third transition state in the aqueous cleavage of the Si-H bond of SiH(OH)2-H by F⁻, 3 further explicit waters, etchant at 1 mol/L, associative path; at this point: H transfer | ωB97M-V/SMD//B3LYP-D4 | central Si atomic charge (IAO) 1.69 e | IAO charge on the leaving H -0.46 e
third intermediate in the aqueous cleavage of the Si-Si bond of SiH(SiH3)2-SiH3 (a cluster model of silicon) by F⁻, 4 further explicit waters, etchant at 1 mol/L, associative path; at this point: with the bond broken and a new group on the center | ωB97M-V/SMD//B3LYP-D4 | central Si atomic charge (IAO) 0.71 e | IAO charge on the leaving Si -0.28 e
fourth transition state in the aqueous cleavage of the Si-Sb bond of SiF3-SbH2 (a cluster model of antimony-doped silicon) by HF2⁻, 3 further explicit waters, etchant at 1 mol/L, associative path; at this point: H transfer | ωB97M-V/SMD//B3LYP-D4 | central Si atomic charge (IAO) 2.10 e | IAO charge on the leaving Sb -0.30 e
third transition state in the aqueous cleavage of the Si-Si bond of SiF3-SiH2PH2 (a cluster model of phosphorus-doped silicon) by OH⁻, 3 further explicit waters, etchant at 1 mol/L, associative path; at this point: 2 H transfers | ωB97M-V/SMD//B3LYP-D4 | central Si atomic charge (IAO) 2.10 e | IAO charge on the leaving Si -0.20 e
second intermediate of Si-Ge bond breaking in the aqueous etching of SiGe by HF (modeled with the SiF<sub>3</sub>-Ge(GeH<sub>3</sub>)<sub>3</sub> cluster), 3 further explicit waters, etchant at 1 mol/L, associative path; at this point: with the bond broken and a new group on the center | ωB97M-V/SMD//B3LYP-D4 | central Si atomic charge (IAO) 2.17 e | IAO charge on the leaving Ge -0.42 e
third first-order saddle point for OH⁻-induced rupture of the Si-Si bond in a Si(SiH<sub>3</sub>)(OH)<sub>2</sub>-SiH<sub>3</sub> cluster representing silicon, in aqueous solution, 2 further explicit waters, etchant at 1 mol/L, associative path; at this point: H transfer | ωB97M-V/SMD//B3LYP-D4 | central Si atomic charge (IAO) 1.52 e | IAO charge on the leaving Si -0.07 e